First-principles data

We ran r²SCAN+rVV10 on Mg1 Sb1 (space group Pnma) and found that its resistivity times mean free path along worst axis is 641 ×10⁻¹⁶ Ω m².

We ran r²SCAN on Ga1 La1 Mg2 Sn1 (space group I4mm) and found that its electrons per atom (filled shells, La 5d) is 2.2, its band centre from the Fermi level (filled shells, La 5d) is -1.97 eV, its electrons per atom (filled shells, La 4f) is 0.1, its band centre from the Fermi level (filled shells, La 4f) is -1.37 eV, its electrons per atom (filled shells, Ga 4s) is 1.4 and its band centre from the Fermi level (filled shells, Ga 4s) is -6.55 eV.

We ran r²SCAN on Ti3Au2In3 (space group P-62m) and found that its unscreened plasma energy of free electrons is 2.70 eV, its lowest plasmon is 12.70 eV, its sunlight absorbed by an opaque piece is 44 %, its daylight through a 10 nm film is 23 % and its mean interband ε2 from 800 to 2500 nm is 41.

We ran r²SCAN+rVV10 on Ca2 Cu1 La1 Se4 (space group Cmcm) and found that its distance to the next valence band is 0.06 eV.

When Mg3 Rh3 Zr1 (space group Cmmm) is calculated with r²SCAN, the nearest neighbours (Zr–Rh) is 2.64 Å and the nearest neighbours (Mg–Rh) is 2.69 Å.

When CsLiSeO3·2H2O (space group Cm) is calculated with r²SCAN, the electron effective mass is 1.10 m_e.

We ran r²SCAN on AgAuAl2O4 (space group P-6m2) and found that its electron effective mass is 0.58 m_e.

We ran r²SCAN on Cr8 Ir1 (space group I4/mmm) and found that its sizes of spin moments (with spin-orbit coupling, Cr) is 2.52 μB and its sizes of spin moments (with spin-orbit coupling, Ir) is 0.16 μB.